Calculated properties

With HSE06, we obtain for a Cd vacancy (V_{Cd}) in Cd4Te2SeS (I-42m) a transition level (2+/0) above E_v of 0.28 eV, a transition level (2+/0) below E_c of 1.10 eV, an acceptor level (0/-) above E_v of 0.77 eV, an acceptor level (0/-) below E_c of 0.61 eV, a double acceptor level (-/2-) above E_v of 0.85 eV and a double acceptor level (-/2-) below E_c of 0.53 eV.
With r²SCAN+rVV10 with HSE06 band edges, we obtain for a H interstitial defect (H_{i}) in Hg3CdS4 (Pmn2_1) (in the growth limit that most favours this defect) a charge-state +1 formation energy (E_F at the VB maximum) of 0.10 eV and a charge-state 0 formation energy (E_F at the VB maximum) of 0.98 eV.
With r2SCAN, we obtain for a neutral Ga vacancy (V_{Ga}) in FeGa5 (I4/mcm) (16l site at (0.15, 0.65, 0.15), under Ga-rich conditions) an energy of formation of 0.46 eV.
Calculations on Tm6ReO12(21-34) (R-3) (outermost layer O (out of Tm6ReO12), subsurface Tm6ReO11 (out of Tm6ReO12) and Tm6ReO12) with r2SCAN (remark: 4f levels left out) yield an energy of occupied surface states above the valence band maximum of 0.32 eV and a mean in-plane tensile surface stress of 0.2 N/m.
With r2SCAN, we obtain for a statistically disordered mixed crystal of Sn0.756Ge0.244 (Fd-3m) a mean atomic volume of 32.0 Å³/atom.
With DD-RSH-CAM, we obtain for a Te vacancy (V_{Te}) in Mg3TeSe2 (Cc) a transition level (2+/0) above E_v of 2.39 eV, a transition level (2+/0) below E_c of 1.65 eV, an acceptor level (0/-) above E_v of 3.63 eV and an acceptor level (0/-) below E_c of 0.41 eV.
Calculations on a P interstitial (P_{i}) in CuPt-ordered Ga2AsP (in the growth limit that most favours this defect) with r²SCAN with HSE06 band edges yield a charge-state +1 formation energy (E_F at the VB maximum) of 3.04 eV, a charge-state 0 formation energy (E_F at the VB maximum) of 3.70 eV and a charge-state -1 formation energy (E_F at the VB maximum) of 4.72 eV.
Calculations on vacancy-mediated O self-diffusion in monoclinic perovskite BiScO3 (ion charge: -2, path: the easiest) with HSE06 on a learned potential's paths yield a migration energy barrier of 0.56 eV.
With r²SCAN+rVV10 with HSE06 band edges, we obtain for a Se vacancy (V_{Se}) in 3R-MoSe2 (3a position with (x, y, z) = (0, 0, 0.42)) an acceptor level (0/-) above E_v of 0.86 eV, an acceptor level (0/-) below E_c of 0.55 eV, a double acceptor level (-/2-) above E_v of 1.29 eV and a double acceptor level (-/2-) below E_c of 0.12 eV.
With r2SCAN, we obtain for YbCuPb(10-10) (P6_3/mmc) (outermost layer half a plane of Yb, subsurface CuPb) a mean in-plane tensile surface stress of -0.2 N/m.
With DD-RSH-CAM, we obtain for a H interstitial defect (H_{i}) in CdZnTe2 (Cm) a transition level (+/-) above E_v of 1.18 eV and a transition level (+/-) below E_c of 1.10 eV.
Calculations on a statistically disordered mixed crystal of Ba0.762Sr0.238TiO3 (Pm-3m) with r2SCAN (remark: The cell didn't keep the structure that is given, since the atoms of one kind of site moved 0.12 Å together, so its values are those of a distorted form) yield an energy of mixing of -2.8 meV/atom, a regular-solution interaction parameter of -0.077 eV per shared site, a crystal density of 5.76 g/cc and a (V − V_Vegard)/V_Vegard of 1.7 %.